Simulation summary

Q: What does r2SCAN give for Sr2MnRuO6 [I4/mmm]?
A: The magnetic moment per atom is 0.00 μB/atom.

Q: What does r2SCAN give for Mg<sub>3</sub>Na<sub>4</sub>Nb<sub>2</sub>O<sub>10</sub> [P1, #1]?
A: The magnetic moment per atom is 0.00 μB/atom.

Task: estimate the r2SCAN result for Cu<sub>4</sub>Ru<sub>3</sub>Sc<sub>4</sub>Zn<sub>7</sub> [P4/mmm, #123].
Answer: magnetic moment per atom 0.00 μB/atom

Task: estimate the r2SCAN result for vacancy-ordered double perovskite Cl<sub>6</sub>Cs<sub>2</sub>Sn.
Answer: magnetic moment per atom 0.00 μB/atom

Task: estimate the r2SCAN result for I<sub>4</sub>MoS<sub>4</sub>W<sub>3</sub> [R3m, #160].
Answer: magnetic moment per atom 0.00 μB/atom

Q: What does r2SCAN give for Ni<sub>2</sub>SnSr<sub>6</sub> [Immm, #71]?
A: The magnetic moment per atom is 0.00 μB/atom.

Task: estimate the r2SCAN+U result for Fe<sub>2</sub>O<sub>5</sub>P [P-1, #2] (remark: the magnetic order is undecided).
Answer: magnetic moment per atom 0.50 μB/atom

Q: What does PBE give for BaF<sub>5</sub>Sb [P4/nmm, #129]?
A: The magnetic moment per atom is 0.00 μB/atom.